DFT results

Formula & Space group & Case & Functional & Mean distance from Na to 6 O neighbours (for the defect's Na) [Å] & Bond length O-O (at the defect) [Å] & Net spin moment [μB] \\
\hline
bixbyite In2O3 & Ia-3 & Na on In's site, charge 0, C2 symmetry & r²SCAN & 2.247 & 1.508 & 0 \\